aqueous conversion of [Si(C6H6O7)(OH)2(H2O)] (trigonal bipyramidal, singlet, ligand bound by 1 alcohol O and 1 carboxyl O, protonated at carboxyl O ×2) to [Si(C6H7O7)(OH)3] (tetrahedral, singlet, ligand bound by 1 alcohol O, protonated at carboxyl O ×3), balanced by liquid water; ligand, in any protonation state: citrate by LC-ωPBE-D3(BJ)/SMD//B3LYP-D4 with no outer waters (remark: not checked against measurements) → standard Gibbs free energy change at 25 °C 7.3 kJ/mol
amorphous SiO2, one N2 molecule, at one cell's lowest site, centred 3.2 Å from the nearest atom of the undisturbed glass, closest contact N to O 3.16 Å, at rest by r2SCAN+rVV10 (remark: a learned potential made the glass) → net AIM charge on the molecule -0.01 e, molecular bond length 1.112 Å, maximum atomic displacement of the glass 0.01 Å, glass deformation energy E$_{def}$ 0.00 eV
amorphous Si3N4 with 4.3 NH2 and 4.3 NH per nm², reaction N-H* + ZrCl4 → N-ZrCl3* + HCl, 1.16 nm² cell, gas at 10 Pa by transition-state theory on optB88-vdW//r2SCAN+rVV10 (remark: not checked against measurements; its edge-sharing tetrahedra may be unusually reactive; one patch of a glass that a learned potential made; the slab has a lower form; with estimated vibrations) → Arrhenius activation energy of the gaseous product's desorption step, 250 °C 0.41 eV, log10 k in s⁻¹ for the product desorption step at 250 °C 11.3
gaseous Rh(MeCp)(CO)⁺, cation of: carbonyl(methylcyclopentadienyl)rhodium by ωB97M-V//ωB97X-D3(BJ) → spin degeneracy of the electronic ground state 2